compound & space group & functional & formation energy [eV per atom] \\
\hline
Cr$_2$Fe$_3$Rh$_4$ & No. 12 & r2SCAN meta-GGA & -0.04 \\
ScCoRuGe & No. 216 & r2SCAN meta-GGA & -0.47 \\
NpCd$_{11}$ & No. 221 & r2SCAN meta-GGA & -0.10 \\
Mg$_2$MnRuAs$_2$ & No. 72 & r2SCAN meta-GGA & -0.47 \\